Calculated properties

MoSi2(110) surface step CH3N(a) → CH2N(a) + H(a) (tetragonal phase, Mo/Si-terminated); rev-vdW-DF2 (remark: this method missed its lab check); transition-state energy relative to the adsorbed reactant 0.74 eV
gas-phase reaction SbMe2(nPr) → SbMe2 + nPr; a collision-limit estimate on PBE0-D3(BJ) (remark: not checked against measurements); upper limit of log10 k∞ (k∞ in s⁻¹) at 200 °C -5.8; upper limit of log10 k∞ (k∞ in s⁻¹) at 300 °C -1.3; upper limit of log10 k∞ (k∞ in s⁻¹) at 400 °C 1.8